{"formula": "SiH3 adsorbed on the CH3-precovered Si-terminated Mo3Si(110) surface (7.4 CH3/nm²)", "case": "periodic surface cell of 1.35 square nanometres", "xc": "rev-vdW-DF2", "remark": "this method missed its lab check on clean surfaces; the layer rearranges into a lower form than its reference", "energy of formation from SiH4(g) and H2(g) [eV]": -0.41, "weakening of adsorption relative to the clean surface (positive if weaker) [eV]": 0.77}
{"formula": "Al vacancy close to the Al0.25Ga0.75N(0001)/Al2O3 interface", "case": "4.1 Å into the Al0.25Ga0.75N from interface 2, the N face, (000-1), of Al0.25Ga0.75N against Al2O3, at a site bonded to 4 N, Fermi level at the VBM of Al0.25Ga0.75N, against fcc Al", "xc": "DFT-HSE06", "remark": "one site in one model; the defect moves or rebonds away from this site; not converged with the cell's size; a hybrid's energy for a metal is a doubtful reference; not checked against measurements", "formation energy (q = +4) [eV]": 6.39}
{"formula": "oxygen interstitial close to the amorphous HfO2/amorphous InGa3Zn2O8 interface", "case": "4.1 Å from interface 2 on the a-HfO2 side, q = 0: 2 Hf + 1 O neighbours, q = -2: 5 Hf neighbours, EF = E_VBM(a-InGa3Zn2O8), O2 molecule as reference", "xc": "DFT-r2SCAN", "remark": "one site in one model; not converged with the cell's size; its depth differs with its charge; not checked against measurements", "formation energy (q = -2) [eV]": 2.70}
{"formula": "HCOO on CO-precovered Mo(110) (7.1 CO/nm²)", "case": "periodic surface cell of 1.12 square nanometres", "xc": "rev-vdW-DF2", "remark": "this method missed its lab check on clean surfaces", "E_form (ref. H2O(g), CH4(g), H2(g)) [eV]": 0.27, "weakening of adsorption relative to the clean surface (positive if weaker) [eV]": 0.43}
{"formula": "atomic H adsorbed on Ru(10-15) precovered with 8.9 CO per nm²", "case": "1.35 nm² cell", "xc": "optB88-vdW//rev-vdW-DF2", "remark": "the same calculation in rev-vdW-DF2 missed its lab check on clean surfaces; the search may have missed a lower arrangement of the layer", "formation energy referenced to gas-phase H2 [eV]": -0.31, "weakening of adsorption relative to the clean surface (positive if weaker) [eV]": 0.30}
{"formula": "oxygen interstitial close to the amorphous Al2O3/amorphous InGaZnO4 interface", "case": "1.5 Å into the amorphous InGaZnO4 from interface 2, bonded to 1 In + 2 O at charge +2, bonded to 1 Al + 1 Ga + 1 In + 1 Zn at charge -2, Fermi level at the VBM of amorphous InGaZnO4, against O2 molecules", "xc": "DFT-r2SCAN", "remark": "one site in one model; not checked against measurements", "formation energy (q = +1) [eV]": 0.16, "formation energy (q = 0) [eV]": 0.86}
{"formula": "O-vacancy defect near the Hf0.5Zr0.5O2(100) (orthorhombic)/Al2O3 (amorphous) interface", "case": "2.3 Å into the amorphous Al2O3 from interface 1, at a site bonded to 3 Al, Fermi level at the VBM of orthorhombic Hf0.5Zr0.5O2, against O2 molecules", "xc": "DFT-HSE06", "remark": "one site in one model; not checked against measurements", "formation energy (q = +1) [eV]": 2.94, "formation energy (q = 0) [eV]": 6.52}
{"formula": "an O vacancy near the interface of HfO2/SiO2 on Si(001) (model 2)", "case": "0.6 Å into the amorphous SiO2 from interface 3, the second interface of SiO2 with HfO2, at a site bonded to 1 Hf + 1 Si, Fermi level at the VBM of Si, against O2 molecules", "xc": "DFT-HSE06", "remark": "one site in one model; not checked against measurements", "formation energy (q = +1) [eV]": 5.78, "formation energy (q = 0) [eV]": 5.74}
{"formula": "nickel cyclo[CCHCHCHCH] species on Al-terminated Ni2Al3(10-11)", "xc": "optB88-vdW//rev-vdW-DF2", "remark": "the same calculation in rev-vdW-DF2 missed its lab check", "formation energy E_f with respect to solid nickel and gaseous CH4 and H2 [eV]": 4.18}
{"formula": "self-trapped holes (a peroxide at charge +2) in amorphous Ga-Zn oxide (Ga:Zn = 1:5)", "case": "on atoms within a few Å of an O site at the top of the valence band, originally bonded to Ga at 1.89 Å, Zn at 2.02 Å, Zn at 2.08 Å, Zn at 2.16 Å, Fermi level at the conduction band minimum, against the perfect film", "xc": "DFT-HSE06", "remark": "a learned potential made the glass; not checked against measurements, and a related check on crystals missed; one site in one model", "defect formation energy, q = +2 [eV]": 3.02}
{"formula": "Ni(CO)2 adsorbed on the (100) facet of NiAl with Al as the terminating layer", "xc": "rev-vdW-DF2", "remark": "this method missed its lab check", "formation energy referenced to solid Ni and gas-phase CH4, H2O and H2 [eV]": 1.68}
{"formula": "C_i near SiO2/4H-SiC on the polar (0001) and (0001̄) faces (model 3)", "case": "0.6 Å into the amorphous SiO2 from interface 2, the C face, (000-1), of 4H-SiC against SiO2, bonded to 1 C + 1 O at charge +2, bonded to 1 C + 1 H + 2 Si at charge -2, Fermi level at the VBM of 4H-SiC, against graphite", "xc": "DFT-r2SCAN", "remark": "one site in one model; includes a wider rearrangement of the stack; not checked against measurements", "formation energy (q = 0) [eV]": 2.89}
{"formula": "interstitial H near the interface of pseudomorphic In0.5Ga0.5As on InP(001)", "case": "3.1 Å into the In0.5Ga0.5As from interface 1, bonded to 1 As at charge +1, bonded to 1 Ga at charge -1, Fermi level at the VBM of In0.5Ga0.5As, against H2 molecules", "xc": "DFT-r2SCAN", "remark": "one site in one model; not checked against measurements", "formation energy (q = +1) [eV]": 0.80, "formation energy (q = 0) [eV]": 1.62, "formation energy (q = -1) [eV]": 1.83}
{"formula": "adsorbed CH3CH2CH2CH on Al/Ru-terminated RuAl(110)", "xc": "RPBE//rev-vdW-DF2", "remark": "the same calculation in rev-vdW-DF2 missed its lab check; some starts fell apart, so it may be short-lived", "energy of formation from CH4(g) and H2(g) [eV]": 3.52}
{"formula": "an In vacancy near the interface of HfO2 on In-terminated InAs(001)", "case": "6.7 Å into the InAs from interface 2, the lower cation-terminated (001) face of InAs against HfO2, at a site bonded to 4 As, Fermi level at the VBM of InAs, against tetragonal In", "xc": "HISS", "remark": "one site in one model; a hybrid's energy for a metal is a doubtful reference; not checked against measurements", "formation energy (q = -2) [eV]": 5.07, "formation energy (q = -3) [eV]": 5.87}
{"formula": "V_O in amorphous In-Y-O (In:Y = 5:1 at. ratio)", "case": "average over sites, Fermi energy at the conduction band bottom, with respect to ½O2", "xc": "HSE06 (relaxed in HSE06)", "remark": "a learned potential made the glass; not checked against measurements", "defect formation energy, q = +2 [eV]": 2.90}